DFT results

formula  symmetry  case  theory  remark  result  expt.
Y₄Ti₃GeO₁₄  R3̄m  missing Ge atom (V_Ge), in the growth that favours it most  r²SCAN with HSE06 band edges  -  defect formation enthalpy with the Fermi energy at midgap 3.83 eV  -
α-Y₂Si₂O₇  -  (011̄) slab, terminated by O over YO  r2SCAN  -  height of occupied surface states above the valence-band maximum (VBM) 0.35 eV; empty surface state depth below E_C 0.63 eV; tensile surface stress τ averaged over in-plane directions 1.0 N/m  -
zinc-blende ZnTe  -  substitutional Li on the Zn site (Li_Zn)  HSE06  -  transition level ε(0/-1) measured from the VBM 0.07 eV; transition level ε(0/-1) measured down from the CBM 2.25 eV  ZnTe (F-43m): defect level above the valence band = 0.061 eV (for Li, acceptor, Zn site), defect level above the valence band = 60.6 meV (for Li, acceptor, Zn site)
orthorhombic perovskite SrZrO₃  Pnma  antisite Sr on the Zr sublattice (Sr_Zr)  r²SCAN with HSE06 band edges  further charges may be stable  zero-phonon transition energy for electron capture by the q = -1 defect 3.99 eV; lattice relaxation energy for electron capture by the -1 charge state 1.37 eV; average phonon energy for electron capture in charge state -1 53 meV; lower limit on the Huang–Rhys factor for electron capture by a center of charge -1 25.7; classical barrier height E_b for radiationless electron capture at defect charge -1 1.25 eV; free-to-bound emission peak (radiative electron capture, initial q = -1) 2.62 eV  -
zinc-blende BP  F-43m  O on P's site  r²SCAN with HSE06 band edges  -  number of unpaired electrons (q = +1) 0.00; number of unpaired electrons (q = 0) 1; number of unpaired electrons (q = -1) 0.00  -
α-Al2O3  R-3c  C on Al's site  r2SCAN  the host may rearrange around C_Al(-3)  metastable transition level ε(-2/-3) measured from the VBM 5.16 eV  -
m-HfO₂  -  H–N complex (Hᵢ–Nᵢ)  HSE06  H_i–N_i(-2) can rearrange into a lower defect; the host may rearrange around H_i–N_i(-2); H_i–N_i can rearrange into a lower defect  total magnetic moment in charge state -2 0 μ_B  -
La₂Rh₅B₄  Fmmm  (010) slab, terminated by 2 B over 4 Rh and, on the other side, terminated by La₂Rh over 2 B  r2SCAN  -  avg. surface energy γ_s 1.69 J m⁻²; mean tensile surface stress averaged over in-plane directions 1.1 N/m  -
Ba₂ZrRuO₆  Fm3̄m  dilute Cu dopant  r2SCAN  it replaces Zr  ΔH_sol at saturation -0.41 eV; misfit volume ΔV -0.8 Å³ per solute atom; impurity magnetic moment 0.2 μ_B  -
CdAsP  I2₁2₁2₁  (001) slab, terminated by P over 2 Cd, from the bulk band edges  HSE06  -  E_vac − E_CBM 4.41 eV  -
BaNiCl₅  Immm  -  r²SCAN+U+rVV10  -  ΔE_f -1.60 eV/atom  -
Ca₅Al₂P₆  Pbam  substitutional Ge on the P site (Ge_P), site 4h at 0.01 0.41 0.5  r²SCAN with HSE06 band edges  -  ZPL energy for hole capture by the -1 charge state 0.67 eV; lattice relaxation energy for hole capture by the -1 charge state 0.23 eV; average phonon energy for hole capture in charge state -1 36 meV; HR factor S, lower limit (h⁺ capture, charge state -1) 6.4; classical hole capture barrier (q = -1) 0.22 eV; E_em (radiative h⁺ capture, initial charge -1) 0.44 eV  -
HfZrO₄  Pc  Y–Y complex (Y_Hf–Y_Hf), an ordered alloy  r2SCAN  -  metastable transition level ε(0/-1) measured from the VBM 0.06 eV; metastable transition level ε(-1/-2) measured from the VBM 0.17 eV  -
AlB2-type TiB₂  P6/mmm  dilute Bi dopant  r2SCAN  it replaces Ti; with a chemical potential of -3.35 eV for the replaced atom  solution energy E_sol (elemental solute reference) 7.62 eV  -
InAl₂Sb₃  Cc  Sb interstitial (Sbᵢ)  r²SCAN+rVV10 with HSE06 band edges  further charges may be stable  transition level ε(+3/+2) measured from the VBM 0.23 eV; transition level ε(+3/+2) measured down from the CBM 1.39 eV; transition level ε(+2/+1) measured from the VBM 0.30 eV; transition level ε(+2/+1) measured down from the CBM 1.32 eV; transition level ε(+1/0) measured from the VBM 0.31 eV; transition level ε(+1/0) measured down from the CBM 1.30 eV  -
Mg₄SnSe₆  Cc  substitutional Al on the Mg site (Al_Mg), site 4a at 0 0.1 0  r²SCAN+rVV10 with HSE06 band edges  -  number of unpaired electrons (q = +1) 0.00; number of unpaired electrons (q = 0) 1; number of unpaired electrons (q = -1) 0.00  -
Li₂HfF₆  P3̄1m  F interstitial (Fᵢ)  HSE06  -  transition level ε(+1/0) measured from the VBM 1.40 eV; transition level ε(+1/0) measured down from the CBM 8.50 eV; transition level ε(0/-1) measured from the VBM 2.66 eV; transition level ε(0/-1) measured down from the CBM 7.24 eV  -
Ba₂SrRhO₆  C2/m  (001) slab, terminated by a half-occupied layer of Sr over O, from the bulk band edges  HSE06  -  ionization energy 3.49 eV  -
BiAlO₄  Cmmm  (331) slab, terminated by O over BiAlO₂  r2SCAN  -  vertical relaxation of surface oxygen (negative towards the centre of the slab) 0.19 Å  -
SnGeO₄  Cmmm  (010) slab, terminated by O over SnGeO₂  r2SCAN  -  vertical relaxation of surface oxygen (negative towards the centre of the slab) 0.07 Å  -
TiW₃  P4/mmm  (110) slab, terminated by TiW over 2 W  r2SCAN  -  WF 3.71 eV  -
PtₓPo₁₋ₓS₂ (x = 0.743)  P3̄m1  random-alloy phase  r²SCAN+rVV10  -  mean first-shell distance R for Pt–S pairs 2.40 Å; mean first-shell distance R for Po–S pairs 2.71 Å  -
Tb₂Ti₂O₅S₂  I4/mmm  substitutional N on the O site (N_O), site 8g at 0 0.5 0.1, in the growth that favours it most  r²SCAN with HSE06 band edges  further charges may be stable  defect formation enthalpy with the Fermi energy at midgap 1.26 eV  -
Hf3ZrO8  P1  Fe on Hf's site, site 1a at 0.53 0.5 0.94  r²SCAN with HSE06 band edges  -  emission FWHM at room temperature for hole capture in charge state -2 0.59 eV  -
SrCaSnN  Cmcm  (150) slab, terminated by Sn over SrCa  r2SCAN  -  vertical relaxation of surface tin (negative towards the centre of the slab) -0.27 Å  -
Co2GeO4  R-3m  (11-20) surface, ending in half a plane of CoO2 over CoGeO2  r²SCAN+U  -  vertical relaxation of surface cobalt (negative towards the centre of the slab) 0.13 Å  -
RhSb₃S₈  R3̄m  -  r²SCAN+rVV10  -  area-normalized exfoliation energy 19.8 meV/Å²; layer exfoliation energy (ΔE_exf) 75 meV per atom; Fermi-level DOS of the isolated layer 0.45 per eV per atom; work function W of the 2D sheet 5.24 eV; layer thickness d (between outermost atomic centres) 3.12 Å  -
TaZn₂  P6₃/mmc  (101̄0) slab, terminated by a half-occupied layer of Zn over 2 Zn and Ta₂Zn  r2SCAN  -  tensile surface stress τ averaged over in-plane directions 2.1 N/m  -
Zn₄MnTe₅  Cm  (010) slab, terminated by Zn₄MnTe₅ over Zn₄MnTe₅  r²SCAN+rVV10  -  tensile surface stress τ averaged over in-plane directions 0.3 N/m  -
YOF  P2₁/c  antisite O on the F sublattice (O_F)  r²SCAN with HSE06 band edges  -  transition level ε(0/-1) measured from the VBM 1.35 eV; transition level ε(0/-1) measured down from the CBM 5.31 eV  -
perovskite YGaO₃  Pnma  missing O atom (V_O), site 8d at 0.2 0.55 0.7  r²SCAN with HSE06 band edges  further charges may be stable  emission FWHM at room temperature for hole capture in charge state +1 0.65 eV  -
Mg₂RhPt  Fm3̄m  (100) slab, terminated by a half-occupied layer of RhPt over 2 Mg  r2SCAN  -  vertical relaxation of surface rhodium (negative towards the centre of the slab) -0.23 Å; vertical relaxation of surface platinum (negative towards the centre of the slab) -0.24 Å  -